Calculated properties

With GGA-PBEsol, we obtain for diffusion of H along the Σ3 (111) symmetric tilt grain boundary with a [1-10] tilt axis in bcc W (remark: the same calculation in r2SCAN missed its lab check) an energy penalty for substitutional occupancy by H relative to its most stable state there of 1.60 eV and an excess energy of H on an interstitial site over the most favorable H configuration there of 0.00 eV.